PBEsol on r²SCAN+rVV10 geometries predicts that a free-standing (101) film of 8 cation layers cut from non-polar orthorhombic (Pbcn) Hf0.5Zr0.5O2 (indexed on a 4.9 × 5.7 × 5.2 Å cell, Hf and Zr in alternate planes, bare) (remark: not checked against measurements; it may have no barrier to the lower form; only metastable) has a surface energy (mean of both faces) of 1.5 J/m2, an energy relative to the bulk monoclinic (P21/c) phase of 614.0 meV per cation and a magnitude of the difference between its faces' vacuum levels of 0.85 eV.
one-shot HSE06 on r²SCAN+rVV10 orbitals and geometries predicts that a free-standing (100) film of 6 cation layers cut from non-polar orthorhombic (Pbcn) HfO2 (indexed on a 4.9 × 5.7 × 5.2 Å cell, with 2 H2O taken up on each face per 30 Å² cell) (remark: the same calculation in r2SCAN+rVV10 missed its lab check) has a surface energy (mean of both faces, relative to the crystal and free H2O at 0 K) of 0.0 J/m2 and an energy change from the bare film (per H2O taken up, negative if favorable) of -1.810 eV.
r²SCAN+rVV10 predicts that a free-standing (110) film of 16 cation layers cut from monoclinic (P21/c) ZrO2 (bare) (remark: not checked against measurements) has a surface energy (mean of both faces) of 1.7 J/m2, an energy relative to the bulk monoclinic (P21/c) phase of 257.9 meV per cation and a magnitude of the difference between its faces' vacuum levels of 0.00 eV.